Simulation summary

| Formula | Space group | Case | Method | Remark | Result |
|---|---|---|---|---|---|
| the first intermediate in the aqueous cleavage of the Si-P bond of SiH2(OH)-PH2 (a cluster model of phosphorus-doped silicon) by NH2O⁻ | - | 3 further explicit waters, etchant at 1 mol/L, associative path; at this point: adduct | B3LYP-D4/C-PCM | - | Si-P distance (bond to the leaving group) 2.300 Å |
| AlN | - | C_{Al} center, overall spin moment 1 μB when the defect charge is 0, 0 μB when it is -1 | DD-r2SCAN + one-dimensional multiphonon theory with HSE06 coupling | such values missed their lab check badly, and real capture can be far faster | direct multiphonon capture cross-section at 300 K (electron capture at charge 0) 4.1e-15 cm² |
| amorphous HfO2 on amorphous In3GaZn2O8 | - | In atom (bonded to 5 O at 2.11 to 2.25 Å; 2.4 Å from the defect's centre; 0.1 Å into the amorphous In3GaZn2O8 from the interface) at an O vacancy (charge +2; 0.7 Å into the amorphous In3GaZn2O8 from the interface) in a stack | PBEsol ΔSCF on HSE06 geometries | atoms' shifts narrowly missed their lab check; one small model of the interface; not converged with the cell's size | core-level In 3d binding-energy shift (relative to the mean line inside the amorphous In3GaZn2O8 without the defect) 0.93 eV; initial-state part of the In 3d shift (relative to the mean line inside the amorphous In3GaZn2O8 without the defect) 1.01 eV |
| amorphous In-Ga-Zn oxide (In:Ga:Zn = 2:1:2) | - | H atom (neighbours In at 1.83 Å (which has 4 O), In at 2.03 Å (5 O); nearest O at 2.48 and 2.51 Å) at interstitial H (charge -1; as H on metal; nearest metals In at 1.8 Å, In at 2.0 Å, Zn at 2.4 Å, Zn at 2.7 Å and In at 3.2 Å) | r²SCAN | such values missed their lab check, which had only other elements; a learned potential made the glass; usually not the lowest form at this charge | quadrupole coupling C_Q of ²H 0.041 MHz; field-gradient asymmetry η 0.72 |
| a-InGaO (In:Ga = 2:1) | - | O atom (bonded to 2 In and 2 Ga; 3.41 Å from the defect) at an O vacancy holding one H (charge +1; as H on metal; the missing O was bonded to 2 In and 2 Ga; nearest metals In at 1.9 Å, Ga at 2.0 Å, In at 2.1 Å, Ga at 2.9 Å and Ga at 3.6 Å) | r²SCAN | such values missed their lab check; a learned potential made the glass; includes a lasting rearrangement of the glass | quadrupole coupling C_Q of ¹⁷O -3.11 MHz; field-gradient asymmetry η 0.45 |
| a-InZnO (In:Zn = 1:2) | - | H atom (of a hydroxyl; nearest O at 0.966 and 2.50 Å; its O has Zn at 2.05 Å (which has 5 O), In at 2.17 Å (6 O), Zn at 2.38 Å (5 O)) at interstitial H (charge -1; as a hydroxyl; nearest metals Zn at 2.5 Å, In at 2.8 Å, Zn at 2.9 Å, Zn at 3.1 Å and In at 3.1 Å) | LAK on r2SCAN geometries | such values missed their lab check, which had only other elements; a learned potential made the glass; it may ionize in a larger cell; metals trap two of the electrons, and in HSE06 such forms are almost never as stable as charge +1 | quadrupole coupling C_Q of ²H 0.303 MHz; field-gradient asymmetry η 0.02 |
| a regular Al-O bond near the interface of amorphous Al2O3 on β-Ga2O3(-201) | - | 1.1 Å into the amorphous Al2O3 from interface 2, total charge 0, reaction: Al-O + H2 → Al-H + H-O | HISS + transition-state theory with a kT/h prefactor | one path at one site in one model; not checked against measurements | log10 of the zero-point-corrected forward rate per second (at 125 °C) -2.0; log10 of the zero-point-corrected forward rate per second (at 400 °C) 4.3 |
| the reaction RhCl3* → RhCl2* + Cl* on Al/Rh-terminated RhAl(110) precovered with 3.0 CH3CH(CH2)CH3 per nm² | - | 1.01 nm² cell | r2SCAN+rVV10//rev-vdW-DF2 | the same calculation in rev-vdW-DF2 missed its lab check on clean surfaces' barriers; the layer rearranges into a higher form than its reference, and a lower one may exist | energy of the transition state relative to the gas-phase reactant -4.81 eV; energy of the transition state less that on the clean surface, both relative to the gas -0.07 eV |
| Zn_Si near the a-SiO2/a-InGaZnO4 interface (model 2) | - | at a depth of 1.9 Å in amorphous SiO2 from interface 2, 4-fold coordinated by O | HSE | one site in one model; includes a wider rearrangement of the stack; involves a charge at which the stack's own anions bond to each other; not converged with the cell's size; this method missed its lab check | transition level above valence band of amorphous InGaZnO4 (0/-2) 1.72 eV; transition level below conduction band of amorphous InGaZnO4 (0/-2) 0.90 eV; transition level above valence band of amorphous SiO2 (0/-2) 2.56 eV; transition level below conduction band of amorphous SiO2 (0/-2) 4.92 eV |
| Si–C bond cleavage by aqueous OH⁻ in the low-k organosilicate cluster model Si(OH)3-CH3 | - | 4 additional explicit water molecules, 1 M etchant, associative mechanism | ωB97M-V/SMD//B3LYP-D4 | this method missed its lab check; the change with temperature is unreliable; B3LYP-D4 and ωB97M-V disagree, so the saddle may be misplaced | Gibbs energy barrier at 80 °C (largest rise from the reactants or any minimum reached first) 134.5 kJ/mol; log10 of the Eyring rate per bond in s⁻¹ (80 °C, 1 mol/L of etchant) -7.0 |
| iodine transfer from adsorbed SiH2I to the Si-terminated HfSi(210) surface (b < c < a setting) to form adsorbed SiH2 | - | - | rev-vdW-DF2 | - | Si-I distance in the transition state (breaking bond) 3.03 Å; magnitude of the transition state's imaginary frequency (rigid slab) 46 cm-1; net Bader charge on the adsorbate in the transition state -0.76 e; zero-point correction to the forward barrier -0.01 eV |
| CH2C(N)NC* fragmentation step giving CH2CN* + CN* on a RuAl(110) slab with an Al/Ru mixed termination | - | - | RPBE//rev-vdW-DF2 | - | activation barrier from the adsorbed reactant 0.87 eV |
| gaseous GeCl2(SMe2) | - | name: dichloro(dimethyl sulfide)germanium | CCSD(T)//ωB97X-D3(BJ) | not checked against measurements | vertical ionization energy 9.02 eV; adiabatic ionization energy 8.41 eV; adiabatic electron affinity (the anion is in loosely held pieces) 1.01 eV; anion vertical detachment energy (the anion is in loosely held pieces) 1.96 eV |
| gaseous MoO2ClBr | - | name: bromochlorodioxomolybdenum | binary-encounter-Bethe (BEB) theory on G0W0 levels//ωB97X-D3(BJ) | not checked against measurements | total electron-impact ionization cross section at 100 eV 13.8 Å²; total electron-impact ionization cross section at 200 eV 11.2 Å²; total electron-impact ionization cross section at 500 eV 6.71 Å²; total electron-impact ionization cross section at 1000 eV 4.10 Å² |
| the reaction Ti(CH3CH(CH3)O)4* → Ti(CH3CH(CH3)O)3(CH3C(CH3)O)* + H* on Si-terminated C54-TiSi2(111) precovered with 8.8 Si per nm² | - | 1.82 nm² cell | harmonic transition-state theory on optB88-vdW//rev-vdW-DF2 | the same calculation in rev-vdW-DF2 missed its lab check on clean surfaces' barriers; the barrier may be too high, as the path starts above the reactants' lowest state; the search may have missed a lower arrangement of the layer; may be too fast, as any rise to the separated fragments isn't counted | log10 of the forward rate constant in s⁻¹ (200 °C) -3.9; log10 of the forward rate constant in s⁻¹ (300 °C) -0.9; log10 of the forward rate constant in s⁻¹ (400 °C) 1.2; log10 of the reaction probability per collision from the gas (300 °C) -4.4 |
| bare (0001) surface of θ-TaN ending in an Ta layer | - | ordered monolayer of the carboxylic acid C11H5F17O2 (R-COOH → RCOO* + ½ H2, R = 1H,1H,2H,2H-perfluorodecyl), molecular coverage 2.69 nm⁻², 1 per periodic cell | r2SCAN+rVV10 on rev-vdW-DF2 geometries | this kind of calculation missed its lab check; such changes were mostly too negative; a carboxylate has bent over, and binds through its carbon too | change in work function on coating -1.24 eV |
| the aqueous reaction S(O)2(OH)(OOH) + SiH2(OH)(GeH3) → H2SO4 + SiH2(OH)(OGeH3) | - | undissociated molecules at 1 mol/L in pure water, no explicit solvent | DLPNO-CCSD(T)/CBS//B3LYP-D4 plus ωB97M-V/SMD solvation | checked against only a few measurements | Gibbs energy of reaction at 25 °C -488.1 kJ/mol |
| amorphous InGaZnO_x (In/Ga/Zn molar ratio 1/3/2) | - | Ga atom (bonded to 4 O at 1.83 to 1.90 Å), quenched structure 6, no defects | r²SCAN | such values missed their lab check; a learned potential made the glass | quadrupole coupling C_Q of ⁷¹Ga 12.9 MHz; field-gradient asymmetry η 0.55 |
| Ge | - | P_{Ge}-V_{Ge} associate, at the measured lattice, charge 0, spin 1/2, about Cs symmetry, nucleus: P with 3 Ge at 2.38 Å, part of the defect, 3.75 Å from the atom with the most spin | r2SCAN on HSE06 geometries | probably depends on the cell's size; sensitive to the k-mesh; rough, as it's sensitive to the k-mesh; the isotropic part lacks core polarization | isotropic ³¹P hyperfine coupling a 9.35 MHz; axial ³¹P hyperfine coupling b (A∥ = a + 2b) 0.34 MHz |
| 4H-CSi | P6_3mc, No. 186 | Ga_{Si}-Si_{C} associate, lowest-energy configuration for each charge state | DD-r2SCAN | the pair may not be bound; not checked against measurements | relaxation volume (charge -1, Fermi level at the valence band top) 19.4 Å³; relaxation volume (charge -1, Fermi level at the conduction band bottom) 19.0 Å³; slope of the formation energy with tensile biaxial strain in the (001) plane (charge -1, Fermi level at the valence band top) -475 meV/%; slope of the formation energy with tensile strain under uniaxial stress along [100] (charge -1, Fermi level at the valence band top, minimum over orientations) -203 meV/%; slope of the formation energy with tensile strain under uniaxial stress along [100] (charge -1, Fermi level at the valence band top, maximum over orientations) -183 meV/% |
| the (101) surface of monoclinic (P21/c) HfO2 | - | with water at a chemical potential of -1.0 eV from a free molecule's energy at 0 K, lowest termination found | r2SCAN+rVV10 | not checked against measurements | water coverage 7.3 H2O per nm² |
| amorphous SiO2 between TiN(001) electrodes with 1.7 more O per nm² | - | O vacancy (2.0 Å into the amorphous SiO2 from the electrode's outer plane; nearest its centre are Si at 1.3 Å, Si at 1.4 Å and Ti at 2.2 Å) in a stack | PBEsol on r2SCAN geometries | atoms' shifts narrowly missed their lab check; one small model of the interface | initial-state N 1s binding-energy shift caused by the defect (one atom 2.5 Å from the defect's centre) 0.11 eV; initial-state O 1s binding-energy shift caused by the defect (mean over 2 atoms 2.6 Å from the defect's centre) -0.10 eV; initial-state N 1s binding-energy shift caused by the defect (one atom 2.8 Å from the defect's centre) 0.04 eV; initial-state O 1s binding-energy shift caused by the defect (one atom 3.0 Å from the defect's centre) -0.10 eV; initial-state N 1s binding-energy shift caused by the defect (mean over 2 atoms 3.1 Å from the defect's centre) -0.01 eV; initial-state Si 2p binding-energy shift caused by the defect (one atom 3.1 Å from the defect's centre) -0.07 eV |
| (101) surface of α-cristobalite SiO2 with 4.9 Q³ silanols/nm² | - | band of the umbrella of CH3 bonded to C (one mode per cell) at the reacting site before the step O-Hf(NEtMe)(OH)2* + H2O → O-Hf(OH)3* + HNEtMe (earlier: Hf(NEtMe)4 binds at O-H and loses NEtMe as HNEtMe, then H2O replaces the grafted group's NEtMe with OH, releasing HNEtMe (twice)), 1.6 nm² supercell | GGA-PBEsol | not checked against measurements | infrared intensity (per cell, field normal to the surface) 4.0 km/mol |
| cleavage of NH* to H* + N* on Mo(321) predosed to a coverage of 14.4 NH/nm² | - | 1.11 nm² surface supercell | harmonic transition-state theory on RPBE//rev-vdW-DF2 | the layer rearranges into a higher form than its reference, and a lower one may exist; the search may have missed a lower arrangement of the layer | log10 of the forward rate constant in s⁻¹ (200 °C) 4.7; log10 of the forward rate constant in s⁻¹ (300 °C) 6.2; log10 of the forward rate constant in s⁻¹ (400 °C) 7.2; log10 of the backward rate constant in s⁻¹ (300 °C, per site at unit coverages) 0.9 |
| AlH2 on Al-terminated ZrAl3(110) with the ZrAl₃-type (D0₂₃) structure | - | - | rev-vdW-DF2 | - | net Bader charge on the adsorbate -0.62 e; work function change on adsorption (one adsorbate per 1.47 nm²) 0.17 eV; highest harmonic wavenumber of the adsorbate 1836 cm-1 |
| zinc-blende GaAs | F-43m | Cr on Ga's site, charge -1, spin 2, about Cs symmetry, nucleus: As with 3 Ga at 2.41 to 2.44 Å and 1 Cr at 2.49 Å, 2.49 Å from the atom with the most spin, mean of 2 alike | HSE | the isotropic part lacks core polarization; in a test radical the isotropic part was over 25% off the all-electron value | isotropic ⁷⁵As hyperfine coupling a -26.2 MHz; axial ⁷⁵As hyperfine coupling b (A∥ = a + 2b) -3.99 MHz |
| amorphous In-Zn oxide (In:Zn = 2:1) | - | In atom (with a share of the trapped electrons; neighbours O at 2.12, 2.19, 2.23 and 2.30 Å; nearest metal In at 2.84 Å; 4.78 Å from the defect) at an O vacancy holding one H (charge -1; as H on metal; the missing O was bonded to 4 In; nearest metals In at 2.0 Å, In at 2.2 Å, In at 2.3 Å, In at 2.6 Å and Zn at 3.5 Å) | HSE06 ΔSCF on r2SCAN geometries | not checked against measurements; a learned potential made the glass; it may ionize in a larger cell; metals trap two of the electrons, and in HSE06 such forms are almost never as stable as charge +1; without the cell's charged background, about 0.2 eV higher per unit of positive charge | core-level In 3d binding-energy shift (relative to its element's mean in the defect-free film) -0.38 eV |
| clean Co(0001) | - | Si atom (bonded to 2 H, and to 3 Co of the surface; one of 2 alike) of intact adsorbed Si2H6, surface coverage 1.19 nm⁻² | r2SCAN ΔSCF on r2SCAN+rVV10 geometries | its lab check passed, but had no case like this; partly dissociated, with a bond stretched by over 18%; at best metastable, as a reacted form is lower | core-level Si 2p3/2 binding energy (from the Fermi level, calibrated to one measured line) 99.81 eV |
| first transition state for Si-N bond cleavage in the silicon nitride cluster model Si(NH2)2(OH)-NHSiH3 by H3PO4 in water | - | 6 further explicit waters, etchant at 1 mol/L, associative path; at this point: Si-O forms | B3LYP-D4/C-PCM | - | Si-N distance (bond to the leaving group) 1.702 Å; magnitude of the imaginary frequency 96 cm-1; Si-O distance (forming bond) 2.356 Å; angle between the forming bond and the bond to the leaving group 79 degrees |
| beta-N4Si3 | - | Ag_{i} center, charge 0, spin 1/2, about C3h symmetry, nucleus: Si with 4 N at 1.73 to 1.74 Å, 6.05 Å from the atom with the most spin, mean of 6 alike | DD-PBE0 on HSE06 geometries | - | net spin on the atom (in its Voronoi cell) 0.001 electrons |
| rutile SnO2 | #136 | Re atom occupying a Sn lattice site, μ_tot(q = +3) = 0 μB, μ_tot(q = +2) = 1 μB | HSE | such values missed their lab check | relaxation energy (charge +3, from the geometry of charge +2) 0.88 eV; Huang Rhys factor (charge +3, from the geometry of charge +2) 22; effective phonon energy (charge +3, along the +3/+2 configuration coordinate) 32 meV; relaxation energy (charge +2, from the geometry of charge +3) 0.92 eV; Huang Rhys factor (charge +2, from the geometry of charge +3) 23; effective phonon energy (charge +2, along the +3/+2 configuration coordinate) 33 meV |
| Sc,Mo-codoped polar orthorhombic HfO2 (Pca2₁) with 6.25% Sc and 3.12% Mo on the cation sites | - | unstressed, one Hf29Sc2MoO64 special quasi-random structure, single-domain, long axis labelled 1, positive 3 along the polarization relative to the fluorite parent phase | GGA-PBEsol | not checked against measurements | piezoelectric constant d33 -2.0 pm/V; piezoelectric constant d31 -4.1 pm/V; piezoelectric constant d32 -2.0 pm/V; piezoelectric constant d15 -3.4 pm/V; piezoelectric constant d24 8.0 pm/V; piezoelectric constant d33,f of a clamped film (along c) -3.82 pm/V |